First-principles data

1. bare (100)-oriented TiN relative to amorphous Si3N4 with surface group densities of 4.3 nm⁻² for NH2 and 4.3 nm⁻² for NH, initial uptake of RuO4 after the inhibitor thiophene (100 Pa; a full layer wherever it stays), under 10 Pa of precursor: transition-state theory on rev-vdW-DF2//r²SCAN+rVV10 (no better than guessing on published processes) (remark: this method missed its lab check on sticking probabilities; first steps on ideal surfaces, not a film's selectivity; one patch of a glass that a learned potential made; the slab has a lower form; this approach missed its lab check on selectivity) orders of magnitude in uptake-rate ratio, TiN(100) over Si3N4, at 150 °C 9.5, orders of magnitude in uptake-rate ratio, TiN(100) over Si3N4, at 250 °C 9.0